First-principles data

AuNi8 (I4/mmm) was studied in r2SCAN + SOC, where its MAE per unit volume equals 0.074 MJ/m³ and its magnetic anisotropy energy (MAE) equals 0.0059 meV per magnetic atom.
Co2TiY2 (Immm) was studied in r2SCAN + SOC, where its MAE per unit volume equals 0.11 MJ/m³ and its magnetic anisotropy energy (MAE) equals 0.023 meV per magnetic atom.